{"compound": "Zn2CdCaS4", "space_group": "No. 38", "method": "DD-r2SCANH", "calculated direct band gap [eV]": 3.433}
{"compound": "BiLaNa2TeS3", "space_group": "No. 6", "system": "under uniaxial strain of +0.5% in the [001] direction", "method": "r2SCAN0", "calculated direct band gap [eV]": 3.522}
{"compound": "MgCN2", "space_group": "P63/mmc", "system": "+2.25% shear strain between [1-100] and [11-20]", "method": "B1WC", "calculated direct band gap [eV]": 5.229}
{"compound": "Sn3Mg2S3Se2", "space_group": "No. 166", "system": "cell parameters taken from Mg2Pb3S3Se2", "method": "HSE06", "calculated direct band gap [eV]": 0.752}
{"compound": "MgAl2SiO6", "space_group": "R-3", "method": "RS-DDH", "calculated direct band gap [eV]": 9.383}
{"compound": "ordered Al0.75Ga0.25O", "space_group": "No. 1", "method": "evGW@r2SCAN", "calculated direct band gap [eV]": 5.205}
{"compound": "ZrCs2Br5I", "space_group": "No. 107", "system": "-0.8% biaxial strain parallel to (100)", "method": "DD-RSH-CAM", "calculated direct band gap [eV]": 4.667}
{"compound": "Al6GaP6As", "space_group": "No. 160", "method": "HSE06", "calculated direct band gap [eV]": 2.779}